Simulation summary

With r2SCAN+rVV10, we obtain for Al/Al(111), single adatom at a B-type step with alternating Al and Mg edge atoms (remark: the added element's arrangement is assumed) an energy at the step's foot relative to the terrace of -0.596 eV.

With r2SCAN+rVV10, we obtain for a single Ag adatom at an A step (with a square microfacet) of Zr(0001) (remark: the slab's magnetism may be an artefact) an energy at the step's foot relative to the terrace of -0.466 eV.

Calculations on one In adatom at the triangular-microfaceted B step of the Cu(111) surface with RPBE yield an energy at the step's foot relative to the terrace of -0.383 eV.

With RPBE, we obtain for a single Bi adatom at a B step (with a triangular microfacet) of Ru(0001) an energy at the step's foot relative to the terrace of -0.430 eV.

With GGA-PBEsol, we obtain for an isolated Co adatom at a close-packed step edge of V(110) (remark: the adatom is metastable, as it's lower once it enters or rearranges the surface; functionals disagree on its spin) an energy at the step's foot relative to the terrace of -0.630 eV.

With RPBE, we obtain for an isolated Pd adatom at a close-packed step edge of Ni(100) an energy at the step's foot relative to the terrace of -0.293 eV.

With RPBE, we obtain for an isolated Ru adatom at a close-packed step edge of Au(100) (remark: the adatom is metastable, as it's lower once it enters or rearranges the surface) an energy at the step's foot relative to the terrace of -0.124 eV.

Calculations on one Ir adatom at the triangular-microfaceted B step of the Mg(0001) surface with RPBE (remark: the adatom is metastable, as it's lower once it enters or rearranges the surface) yield an energy at the step's foot relative to the terrace of -1.251 eV.

With GGA-PBEsol, we obtain for a single Mn adatom at an A step (with a square microfacet) of Ti(0001) (remark: the adatom is metastable, as it's lower once it enters or rearranges the surface; the program warned about an electronic state; functionals disagree on its spin) an energy at the step's foot relative to the terrace of -0.860 eV.

With GGA-PBEsol, we obtain for a single W adatom at a B step (with a triangular microfacet) of Re(0001) an energy at the step's foot relative to the terrace of -0.985 eV.

Calculations on one Ta adatom at the triangular-microfaceted B step of the Pt(111) surface with r2SCAN+rVV10 (remark: the adatom is metastable, as it's lower once it enters or rearranges the surface; the slab's magnetism may be an artefact) yield an energy at the step's foot relative to the terrace of -1.418 eV.

With r2SCAN+rVV10, we obtain for a single Au adatom at an A step (with a square microfacet) of Rh(111) (remark: the slab's magnetism may be an artefact) an energy at the step's foot relative to the terrace of -0.798 eV.

With RPBE, we obtain for a single Ti adatom at an A step (with a square microfacet) of Hf(0001) (remark: the slab's magnetism may be an artefact) an energy at the step's foot relative to the terrace of -0.663 eV.

Calculations on a single Ni adatom at a close-packed step of W(110) with GGA-PBEsol yield an energy at the step's foot relative to the terrace of -0.434 eV.

Calculations on an isolated Au adatom at a close-packed step edge of Ag(100) with r2SCAN+rVV10 yield an energy at the step's foot relative to the terrace of -0.293 eV.

Calculations on an isolated Pd adatom at a close-packed step edge of Nb(110) with RPBE (remark: the slab's magnetism may be an artefact) yield an energy at the step's foot relative to the terrace of -0.347 eV.